* cubic Y2O3 in Ia-3, Ta migration by the interstitial mechanism, path: the lowest for long-range travel, charge +2: PBEsol (remark: a change of spin could lower the barrier; the supercell may bias an open shell's anisotropy; not checked against measurements) lowest principal value of the saddle's elastic dipole less the ground state's orientation average (positive if it expands the crystal) -11.5 eV, middle principal value of the saddle's elastic dipole less the ground state's orientation average (positive if it expands the crystal) 0.1 eV, highest principal value of the saddle's elastic dipole less the ground state's orientation average (positive if it expands the crystal) 13.3 eV